InGaZnO₄ (amorphous), O atom (bonded to 1 In, 1 Ga and 2 Zn; 3.45 Å from the defect) at an O vacancy (charge 0; the missing O was bonded to 1 In, 1 Ga and 2 Zn; nearest metals Zn at 1.5 Å, Ga at 2.0 Å, Zn at 2.3 Å, In at 2.9 Å and Ga at 3.3 Å)
functional: LAK on r²SCAN geometries
remark: such values missed their lab check; a learned potential made the glass
quadrupole coupling C_Q of ¹⁷O: -1.19 MHz